delafossite YCuO2 [R-3m, rhombohedral], Ca_{Y} center, sublattice concentration 1/7 by r²SCAN → lattice parameter a 3.520 angstrom, lattice constant c 17.14 angstrom, average of the 6 shortest interatomic distances from the doping site 2.361 angstrom, relative change in volume per atom 0.110 %
wurtzite InN, Mn_{In} center, sublattice concentration 1/18 by r²SCAN → lattice parameter a 3.526 angstrom, lattice constant c 5.710 angstrom, average of the 4 shortest interatomic distances from the doping site 1.998 angstrom, relative change in volume per atom -1.388 %
Ag7Cu [P-1] by r²SCAN → lattice parameter a 4.935 angstrom, cell parameter along the b axis 4.968 angstrom, lattice constant c 5.771 angstrom
Pt3Cu2Al3 [P4mm], Au substituting for Cu (next to 8 Al and 4 Pt), 1 in 8 by r²SCAN → lattice parameter a 3.947 angstrom, lattice constant c 7.442 angstrom, average of the 12 shortest interatomic distances from the doping site 2.815 angstrom, relative change in volume per atom 1.454 %
ordered ZrS1.5Te0.5 [C2/m, monoclinic] by r2SCAN+D3(BJ) → lattice parameter a 14.13 angstrom, cell parameter along the b axis 3.751 angstrom, lattice constant c 12.95 angstrom
ilmenite-type ZnGeO3, Mn_{Ge} center, sublattice concentration 1/8 by HSE → lattice parameter a 4.961 angstrom, lattice constant c 13.89 angstrom, average of the 6 shortest interatomic distances from the doping site 1.894 angstrom, relative change in volume per atom -0.144 %
MgAu5Bi [P4/mmm, tetragonal], Ag_{Au} center (12-fold site), sublattice concentration 1/20 by r²SCAN → lattice parameter a 4.063 angstrom, lattice constant c 8.607 angstrom, average of the 12 shortest interatomic distances from the doping site 2.880 angstrom, relative change in volume per atom 0.029 %
IrAlF6 [R-3, rhombohedral], Rh_{Ir} center, sublattice concentration 1/4 by r²SCAN → lattice parameter a 4.869 angstrom, lattice constant c 13.15 angstrom, average of the 6 shortest interatomic distances from the doping site 1.986 angstrom, relative change in volume per atom -0.385 %
PdNiSb [F-43m], Si substituting for Sb, 1 in 8 by r²SCAN → lattice parameter a 5.857 angstrom, average of the 4 shortest interatomic distances from the doping site 2.405 angstrom, relative change in volume per atom -2.011 %
ordered Ge0.375Si0.625 [P-4m2, tetragonal], P_{Si} center (next to 2 Ge and 2 Si), sublattice concentration 1/20 by r²SCAN → lattice parameter a 3.918 angstrom, lattice constant c 10.89 angstrom, average of the 4 shortest interatomic distances from the doping site 2.374 angstrom, relative change in volume per atom -0.581 %
CaScTiPt2 [I-4m2, tetragonal], Nb_{Sc} center, sublattice concentration 1/5 by r²SCAN → lattice parameter a 4.430 angstrom, lattice constant c 10.76 angstrom, average of the 4 shortest interatomic distances from the doping site 2.535 angstrom, relative change in volume per atom -0.442 %
Au5Cu6Zn [Immm, orthorhombic] by r²SCAN → lattice parameter a 3.948 angstrom, cell parameter along the b axis 7.304 angstrom, lattice constant c 11.86 angstrom, crystallographic density Dx 13.90 g/cm^3, average nearest-neighbor distance ⟨dNN⟩ 2.657 angstrom, shortest interatomic distance 2.623 angstrom
Ba3Cr2S6 [R-3c, rhombohedral] by r²SCAN (remark: not the ground state) → lattice parameter a 11.89 angstrom, lattice constant c 12.89 angstrom
alpha-SrTa2O6, Br_{O} center (site 2 of 4), sublattice concentration 1/24 by r²SCAN → lattice parameter a 11.24 angstrom, cell parameter along the b axis 7.837 angstrom, lattice constant c 5.601 angstrom, average of the 2 shortest interatomic distances from the doping site 2.514 angstrom, relative change in volume per atom 3.973 %
In5Ga3TeSe7 [Pm] by r2SCAN+D3(BJ) → lattice parameter a 6.877 angstrom, cell parameter along the b axis 3.951 angstrom, lattice constant c 16.80 angstrom, angle between the a and c axes of the conventional cell 90.41 degrees
Cd4GeSe6 [Cc, monoclinic], Li_{Cd} center (site 2 of 4), sublattice concentration 1/16 by r²SCAN → lattice parameter a 13.01 angstrom, cell parameter along the b axis 7.416 angstrom, lattice constant c 13.04 angstrom, average of the 4 shortest interatomic distances from the doping site 2.715 angstrom, relative change in volume per atom -0.695 %
Ta4NbCN4 [P3m1], Sb substituting for Nb, 1 in 4 by r²SCAN → lattice parameter a 2.966 angstrom, lattice constant c 14.52 angstrom, average of the 6 shortest interatomic distances from the doping site 2.424 angstrom, relative change in volume per atom 1.379 %
PrTeCl [P4/nmm, tetragonal] by GGA-PBEsol → lattice parameter a 4.399 angstrom, lattice constant c 8.119 angstrom, crystallographic density Dx 6.424 g/cm^3, average nearest-neighbor distance ⟨dNN⟩ 3.029 angstrom, shortest interatomic distance 2.927 angstrom
Mn2RuZnN [P4/mmm, tetragonal] by r²SCAN → lattice parameter a 3.892 angstrom, lattice constant c 4.046 angstrom
YSc2AlO6 [R3] by HSE → lattice parameter a 5.295 angstrom, lattice constant c 14.14 angstrom
Mg2Rh5AlB2 [P4/mbm, tetragonal], N_{B} center, sublattice concentration 1/8 by r²SCAN → lattice parameter a 9.328 angstrom, lattice constant c 2.903 angstrom, average of the 6 shortest interatomic distances from the doping site 2.137 angstrom, relative change in volume per atom -0.040 %
V3W3Mo [P-1, triclinic] by r²SCAN → lattice parameter a 5.143 angstrom, cell parameter along the b axis 6.706 angstrom, lattice constant c 6.711 angstrom
YP5 [P2_1/m, monoclinic] by r²SCAN → lattice parameter a 4.970 angstrom, cell parameter along the b axis 9.418 angstrom, lattice constant c 5.367 angstrom, crystallographic density Dx 3.298 g/cm^3, average nearest-neighbor distance ⟨dNN⟩ 2.298 angstrom, angle between the a and c axes of the conventional cell 102.2 degrees
majindeite (Mg2Mo3O8), Ag_{Mo} center, sublattice concentration 1/6 by r²SCAN (remark: doubtful: this method may have relaxed the cell to another structure than the given one) → lattice parameter a 5.918 angstrom, lattice constant c 9.989 angstrom, average of the 6 shortest interatomic distances from the doping site 2.245 angstrom, relative change in volume per atom 0.860 %